DFT results

formula & symmetry & system & theory & remark & result \\
\hline
a-InGaZnO (In:Ga:Zn = 2:3:1) & - & In atom (with a share of the trapped electrons; neighbours O at 2.12, 2.15, 2.23 and 2.42 Å; nearest metal In at 2.95 Å; 1.82 Å from the defect) at an O vacancy holding one H (charge -1; as H on metal; the missing O was bonded to 2 In, 1 Ga and 1 Zn; nearest metals In at 1.5 Å, In at 1.8 Å, In at 2.6 Å, In at 2.8 Å and Ga at 3.4 Å) & LAK on r²SCAN geometries & such values missed their lab check, which had only other elements; a learned potential made the glass; metals trap two of the electrons, and in HSE06 such forms are almost never as stable as charge +1 & ¹¹⁵In quadrupole coupling C_Q (eQV_zz/h) 238 MHz; asymmetry parameter η of the electric field gradient tensor 0.66 \\
amorphous Ga2O3 & - & Ga atom (bonded to 5 O; 2.61 Å from the defect) at interstitial H (charge +1; as a hydroxyl; nearest metals Ga at 2.4 Å, Ga at 2.5 Å, Ga at 2.6 Å, Ga at 2.7 Å and Ga at 3.2 Å) & r²SCAN & not checked against measurements; a learned potential made the glass; without the cell's charged background, about 0.2 eV higher per unit of positive charge; with the core hole its sign may differ & initial-state ΔBE(Ga 1s) vs. the Ga mean in the defect-free film -0.38 eV; initial-state chemical shift of the Ga 1s XPS binding energy from the same atom's defect-free value 0.17 eV \\
amorphous SiO2 with 4.1 OH per nm², carrying the product of O-H* + Ru(EtCp)(dmpd) → O-Ru(EtCp)* + Hdmpd & - & H2 adsorbed, 10 Pa gas pressure, 1.45 nm² cell & transition-state theory on ωB97M-V//r²SCAN+rVV10 & not checked against measurements; one patch of a glass that a learned potential made; the precursor's own reaction is doubtful; the slab has a lower form & log10(θ) at adsorption-desorption equilibrium for the intact molecule, 250 °C, reactions ignored -7.0 \\
acetone adsorbed on 4H-SiC(0001), with one OH on each top Si atom & - & associative (non-dissociative) adsorption at 1.02 nm⁻² & rev-vdW-DF2//r²SCAN+rVV10 & not checked against measurements; an idealized termination & E_slab+ads − E_slab − E_ads,free -0.37 eV \\
hydroxylated hexagonal La2O3(0001), with 10.0 OH per nm² & - & surface O atom (bonded to 2 H and 2 La; donating an H bond to O, donating an H bond to S; 0.1 Å above the adsorbate-free surface's top heavy atom) beside reacted EtSH (split into C2H5S (on La) and H (on O)), coverage 0.83 per nm² & HSE06 ΔSCF on r²SCAN+rVV10 geometries & its lab check passed, but had no case like this; one of several forms of this termination; the surface is metastable, as it has a lower form; other products may be lower; a little less sure, as it converged slowly & O 1s core-level binding energy (CLBE, from the surface's pre-adsorption vacuum level, aligned to one measured peak) 535.97 eV \\
Cl-passivated Si(001)-(2×1) & - & reaction SiH2(g) + Cl* → SiH2Cl* (insertion in a surface bond) at a surface Ge atom next to Ge, surface cell area 2.36 nm² & r²SCAN+rVV10 & - & d(Si–Ge) at the TS (bond formed) 2.34 Å; d(Si–Cl) at the TS (bond formed) 2.83 Å; TS bond length of the Ge–Cl bond that is cleaved 2.50 Å; lower bound on the imaginary vibrational wavenumber of the transition state 107 cm-1 \\
the reaction CH3CH2CH3* → CH3CH2CH2* + H* on Mo(111) & - & - & rev-vdW-DF2 & this method missed its lab check & activation energy (E_a) relative to the adsorbed reactant state 0.56 eV; transition-state energy referenced to the vapour-phase reactant 0.15 eV \\
individual Y atom on a free-standing 1H-WS2 membrane with a single-atom W vacancy & - & - & RPBE on r²SCAN+rVV10 geometries & not checked against measurements; a trap on the path costs more to leave; leaving the opening costs more & through-plane migration barrier across the sheet from the landing site 0.21 eV \\
isolated neutral Y–Ta diatomic system & - & energies in the center-of-mass system, collision at zero impact parameter, lowest state found & scalar-relativistic PBE0 & not checked against measurements; lacks spin-orbit coupling, which matters here & r_min(E = 1 eV) 1.892 Å; r_min(E = 3 eV) 1.806 Å; r_min(E = 10 eV) 1.635 Å; r_min(E = 30 eV) 1.432 Å; r_min(E = 100 eV) 1.172 Å \\
Si(100)-(2×1), with one Cl on each dimer atom & - & surface Cl atom (bonded to Si; 0.2 Å below the adsorbate-free surface's top heavy atom) beside reacted Zr(NMe2)4 (split into C6H18ClN3Zr (with Cl from the slab, with no bond to the surface) and C2H6N (on Si)), coverage 0.85 per nm² & r²SCAN+rVV10 & other products may be lower & Cl-Si bond distance 2.07 Å \\
gold cluster containing 3 atoms, supported on iridium(111) & - & most favorable stacked or standing-up configuration & r²SCAN+rVV10 & - & shortest Au-Au distance in the cluster 2.61 Å; shortest adsorbate–Ir(surface) distance 2.66 Å; sum of the Bader charges of the cluster atoms -0.17 e; net Hirshfeld spin moment of the cluster 0.0 Bohr magnetons; adhesion energy of the cluster to the support, without cluster relaxation energy (positive = attractive) 6.09 eV \\
second intermediate in the aqueous cleavage of the Si-H bond of SiH-H on an edge of a ten-atom cage cut from silicon and capped with H, as on a (100) face (a cluster model of silicon) by OH⁻ & - & 3 further explicit waters, etchant at 1 mol/L, associative path; at this point: with the bond broken and a new group on the center & ωB97M-V/SMD//B3LYP-D4 & - & charge of the central Si in Knizia's intrinsic atomic orbital scheme 0.73 e; intrinsic atomic orbital (IAO) charge of the departing hydrogen -0.50 e; Si-O Wiberg bond order (new bond) 0.78 \\
clean Cu(111) vs. a-Si3N4 bearing 4.3 NH2/nm² and 4.3 NH/nm² & - & initial uptake of tetrakis(tert-butoxo)hafnium after the inhibitor acetic acid (100 Pa; a layer with a one-molecule gap in each cell wherever it stays), at 10 Pa precursor & transition-state theory on rev-vdW-DF2//r²SCAN+rVV10 (no better than guessing on published processes) & this method missed its lab check on sticking probabilities; first steps on ideal surfaces, not a film's selectivity; one patch of a glass that a learned potential made; the slab has a lower form; this approach missed its lab check on selectivity; uptake on Cu(111) is rough & log10 of the uptake rate ratio of Cu(111) to Si3N4 at 150 °C 2.3; log10 of the uptake rate ratio of Cu(111) to Si3N4 at 250 °C 2.3 \\
a-InGaZnO (In:Ga:Zn = 3:1:2) & - & O atom (neighbours Zn at 2.07 Å (which has 4 O), In at 2.15 Å (5 O), In at 2.20 Å (5 O), In at 2.25 Å (5 O); 3.34 Å from the defect) at an O vacancy (charge +2; the missing O was bonded to 3 In and 1 Zn; nearest metals Zn at 1.9 Å, In at 1.9 Å, In at 2.6 Å, In at 2.9 Å and In at 3.0 Å) & LAK with a full core hole on r²SCAN geometries & such values missed their lab check; a learned potential made the glass & defect-induced shift of the same atom's O K-edge onset 0.58 eV; O K-edge absorption centroid shift relative to the same atom without the defect -0.29 eV \\
rutile TiO2 with 1 Al for Ti and 1 F for O in 8 formula units & - & lowest arrangement found, (110) film clamped to the lattice of MoO2, space group P1, the ideal rutile cell's axes a ≤ b & r²SCAN+rVV10 & not checked against measurements; the cell is polar, so this may be a frozen ferroelectric's response; undoped rutile TiO2 comes out much too soft; includes local shifts around the defects & ionic polarization calculated from formal charges 11.2 μC cm⁻² \\
SiF2I2 on tetragonal WSi2(112) with Si termination & - & - & rev-vdW-DF2 & this method missed its lab check & chemisorption or physisorption energy (negative if bound) -0.56 eV; E_f (vs. HF(g), SiH4(g), HI(g), H2(g)) -4.31 eV \\
cubic LaRhSi & P213, cubic & - & r²SCAN & - & lattice parameter along the a axis 6.393 Å \\
Sc substituting for one Al atom at a depth of 2.1 Å in Al/Ni-terminated NiAl(110) & - & - & BEEF-vdW on rescaled rev-vdW-DF2 geometries & the same calculation in rev-vdW-DF2 missed its lab check on pure metals & formation energy of substitutional Sc on the Al site (referenced to the elemental solids) 0.39 eV; impurity segregation energy, E(this site) − E(same site type 4.2 Å deep) -0.13 eV \\
Zn in place of one Al atom in the top plane of the Al/Rh-terminated RhAl(110) surface & - & - & rev-vdW-DF2 & - & vertical offset of Zn above the highest atoms of the clean substrate 0.10 Å; off-center displacement of Zn 0.10 Å; Zn–Rh nearest-neighbour distance 2.64 Å; Zn–Al nearest-neighbour distance 2.97 Å; Bader charge on Zn 0.28 e; maximum host-atom displacement Δr_max 0.04 Å \\
C2H5* dissociation to C2H4* + H* over O-precovered (10.9 nm⁻²), Al-terminated θ-CuAl2(001) & - & 1.46 nm² surface supercell & harmonic transition-state theory on rev-vdW-DF2 & this method missed its lab check on clean surfaces' barriers; the surface itself rearranges; an adsorbed state may be short-lived; the layer has a lower arrangement that the search missed; may include a further rebuilding of the surface & log₁₀ of the forward rate constant k_f (s⁻¹) at 200 °C -0.7; log₁₀ of the forward rate constant k_f (s⁻¹) at 300 °C 1.6; log₁₀ of the forward rate constant k_f (s⁻¹) at 400 °C 3.3 \\
cleavage of the SiCl2–Br bond in gas-phase SiCl2Br & - & - & CCSD(T)//ωB97X-D3(BJ) & not checked against measurements & D_0 2.06 eV \\
reaction C2H2* → 2 CH* on TaSi2(10-12) & - & - & non-spin-polarized r²SCAN+rVV10//rev-vdW-DF2 in VASP & the same calculation in rev-vdW-DF2 missed its lab check; these minima needn't be the lowest & forward barrier height from the neighbouring reactant-side minimum to the transition state 0.716 eV; reverse activation energy relative to the adjacent product-side local minimum 1.137 eV \\
monoclinic ordered Sc0.125Al0.875N & Cm, monoclinic & Ru replacing Al, ordered compound, not a random alloy, Wyckoff site 2a, 4 × N at d_avg = 1.91 Å & HSE & - & distance between Ru and its nearest neighbor N in the +3 charge state 1.82 Å; Ru off-site displacement, q = +3 0.14 Å; distance between Ru and its nearest neighbor N in the +2 charge state 1.87 Å; Ru off-site displacement, q = +2 0.26 Å; distance between Ru and its nearest neighbor N in the +1 charge state 1.89 Å; Ru off-site displacement, q = +1 0.35 Å \\
the reaction CH2NCH* → CH2N* + CH* on Ru/Si-terminated CsCl-type RuSi(110) & - & - & rev-vdW-DF2 & this method missed its lab check & activation energy (E_a) relative to the adsorbed reactant state 0.99 eV \\